DFT results

a 3-layer stack of MoSe2 in AbA CaC AbA stacking, sites lettered from the bottom, anions in capitals, doped by two symmetric gates, carriers at 300 K, atoms held fixed by LDA (remark: not checked against measurements) -> n_1/n_tot (layers numbered from the bottom) at electron doping n_tot = 1×10¹³ cm⁻² 0.24, n_2/n_tot (layers numbered from the bottom) at electron doping n_tot = 1×10¹³ cm⁻² 0.52, n_3/n_tot (layers numbered from the bottom) at electron doping n_tot = 1×10¹³ cm⁻² 0.24, n_1/n_tot (layers numbered from the bottom) at electron doping n_tot = 3×10¹³ cm⁻² 0.26, n_2/n_tot (layers numbered from the bottom) at electron doping n_tot = 3×10¹³ cm⁻² 0.49, n_3/n_tot (layers numbered from the bottom) at electron doping n_tot = 3×10¹³ cm⁻² 0.26
a 3-layer stack of InSe in AbbA BccB AbbA stacking, sites lettered from the bottom, anions in capitals, doped by two symmetric gates, carriers at 300 K, atoms held fixed by rev-vdW-DF2 with spin-orbit coupling (remark: not checked against measurements) -> n_1/n_tot (layers numbered from the bottom) at electron doping n_tot = 1×10¹³ cm⁻² 0.32, n_2/n_tot (layers numbered from the bottom) at electron doping n_tot = 1×10¹³ cm⁻² 0.37, n_3/n_tot (layers numbered from the bottom) at electron doping n_tot = 1×10¹³ cm⁻² 0.32, n_1/n_tot (layers numbered from the bottom) at electron doping n_tot = 3×10¹³ cm⁻² 0.32, n_2/n_tot (layers numbered from the bottom) at electron doping n_tot = 3×10¹³ cm⁻² 0.35, n_3/n_tot (layers numbered from the bottom) at electron doping n_tot = 3×10¹³ cm⁻² 0.32